- Pt (Fm-3m), step along [010] on the (100) surface, unreconstructed, one layer high, from the vicinal (301) surface with terraces 5.9 Å wide: DFT-PBEsol (remark: such dipoles came out smaller than the few measured ones) dipole moment per step-edge period μ_step (positive for a work function decrease) 0.177 D
- Ni (Fm-3m), close-packed B-type step (triangular microfacet) on the (111) surface, obtained from the unreconstructed stepped (775) surface with single-layer steps and 13.4 Å terraces: DFT-PBEsol (remark: such dipoles came out smaller than the few measured ones) dipole moment per step-edge period μ_step (positive for a work function decrease) 0.168 D